- Ac2MnIrO8 (P-1): r2SCAN+U average Mn Bader charge 1.96 e, average Ac Bader charge 2.34 e, average Ir Bader charge 2.22 e, average O Bader charge -1.11 e
- AuLa₆Se₅ (C2/m): r2SCAN+rVV10 average La Bader charge 1.56 e, average Au Bader charge -1.93 e, average Se Bader charge -1.49 e
- C₁₆H₁₈Se₂ (P1̄): r2SCAN+rVV10 average C Bader charge -0.05 e, average H Bader charge 0.04 e, average Se Bader charge 0.04 e
- AlMnRu₂ (P4/mmm): DFT-r2SCAN average Ru Bader charge -1.36 e, average Mn Bader charge 0.72 e, average Al Bader charge 2.00 e
- UGa₂BaCl₈ (Pmmm): r2SCAN+rVV10 average Ba Bader charge 1.62 e, average Ga Bader charge 0.79 e, average U Bader charge 2.42 e, average Cl Bader charge -0.70 e
- CaMgGa2 (Pnma): DFT-r2SCAN average Ca Bader charge 1.39 e, average Mg Bader charge 1.42 e, average Ga Bader charge -1.40 e
- BOS (P1): r2SCAN+rVV10 average B Bader charge 2.23 e, average O Bader charge -1.63 e, average S Bader charge -0.60 e
- AlNb3(PO4)6 (R3): DFT-r2SCAN average Al Bader charge 2.64 e, average Nb Bader charge 3.04 e, average P Bader charge 3.92 e, average O Bader charge -1.47 e